First-principles data

[B3LYP-D4/C-PCM with 12 explicit outer waters] Zr(C2H4NO2)(OH)(H2O)4²⁺ (aq), pentagonal bipyramidal, singlet, ligand bound by 1 O on N and 1 carbonyl O, protonated at amide N; ligand, in any protonation state: acetohydroxamate: mean bond length from Zr to the ligand's O on N = 2.145 Å, mean bond length from Zr to the ligand's carbonyl O = 2.189 Å, average Zr–OH bond length = 1.968 Å, average Zr–O distance to the coordinated water molecules = 2.263 Å, hydrogen-bond number NHB (donor: solute, acceptor: outer waters) = 10, number of H-bonds accepted from outer-shell waters = 3